Calculated properties

Formula, Symmetry, System, Functional, Remark, Mean Fermi velocity [×10⁵ m/s]
Nb3B4, Immm, "r2SCAN structure, axes a < b < c", DFT-PBEsol, -, 6.92
La4C2Br5, Immm, "r2SCAN structure, axes a < b < c", DFT (r2SCAN), "without dispersion, so weakly bound layers or chains may lie too far apart", 4.33
monoclinic Ir2Al9, "P2_1/c, monoclinic", "r2SCAN structure, axes a < b < c", DFT-PBEsol, -, 5.59
orthorhombic IrCuB, "Fdd2, orthorhombic", "r2SCAN structure, axes c < a < b", DFT-PBEsol, -, 4.43
cubic CaPd3O4, "Pm-3n, cubic", r2SCAN structure, DFT-PBEsol, "it has a gap, or nearly one, in some functional, so may be no metal", 2.22
beta-Mn-type Mo3Re2C, -, r2SCAN structure, r²SCAN + spin-orbit coupling, -, 1.67
Hf2SnC MAX phase, P63/mmc, r2SCAN structure, DFT-PBEsol, -, 7.36
SrCu2Sn2, C2/m, "r2SCAN structure, axes b < c < a", DFT-PBEsol, -, 7.47
L12 ZrIr3, "Pm-3m, cubic", r2SCAN structure, hybrid DFT (HSE06), -, 7.93
orthorhombic CaAuIn2, "Cmcm, orthorhombic", "r2SCAN structure, axes a < c < b", r²SCAN + spin-orbit coupling, -, 8.19
Li2IrIn, F-43m, r2SCAN structure, LAK, -, 9.10
tetragonal W5Si3, -, r2SCAN structure, DFT-PBEsol, -, 4.03